InLa5Se4 (space group I4/m), (110) face, d_slab = 13.7 Å
functional: PET-OMat-S (machine-learned potential)
surface energy: 0.6 J/m2

Al3RuSc2 (space group P63/mmc), Cd_Al center, 16.7% Cd substitution
functional: r2SCAN+SOC
remark: doubtful: the average over energy may be far from the value at the Fermi level itself, and can even change the other way
density of states within about 0.4 eV of the Fermi level: 0.598 states/eV per atom

TlHF2, (100) film, about 9 Å thick (on the ordered crystal's own axes), with Br for the outermost F
functional: r2SCAN
calculated smallest direct gap: 2.825 eV

LaSc5Al4 (space group P4/mmm), (110) surface, 9.5 Å film
functional: r2SCAN+SOC
calculated band gap: 0.0 eV

Ni3Co5Fe8 (space group P4mm), Ru_Fe center (site 8 of 8), 12.5% Ru substitution
functional: WC
density of states within about 0.4 eV of the Fermi level: 1.133 states/eV per atom
spin polarisation near the Fermi level: -55.91 %
net spin moment of the cell: 31.18 μB
largest spin moment on one atom: 2.818 μB

RhPt3Zn4 (space group P4/mmm), Pd substituting for Pt (site 2 of 3), 16.7% Pd
functional: HSE06
density of states within about 0.4 eV of the Fermi level: 0.163 states/eV per atom

Co2ErSi2 (space group I4/mmm), (100) face, d_slab = 3.8 Å
functional: MACE-MPA-0 (machine-learned potential)
surface energy: 1.9 J/m2

Sc6C2Bi3 (space group I4/mmm)
functional: PET-OMat-S (machine-learned potential)
shear modulus (Hill average): 36.85 GPa
Young's modulus (Hill average): 94.01 GPa
elastic constant C11: 137.2 GPa
elastic constant C12: 53.03 GPa
elastic constant C13: 36.00 GPa
elastic constant C33: 110.8 GPa

NbW2TiO8 (space group Cmm2), (010) face, d_slab = 10.3 Å
functional: HSE06
remark: doubtful: it includes the strain energy of another functional's geometry
surface energy: 1.3 J/m2

BiSb2GaSe6 (space group Cm), sheet, 3 layers
functional: rVV10
remark: doubtful
ionization potential: 5.5 eV

Hf3Zr3B3N2 (space group Cm)
functional: MS-B86bl
density of states within about 0.4 eV of the Fermi level: 0.387 states/eV per atom

Al3GaIn4Sb8 (space group R3m), Pb_In center (site 1 of 2), 1 of 8 replaced
functional: GAM
remark: doubtful: it includes the strain energy of another functional's geometry
substitution energy: 0.7 eV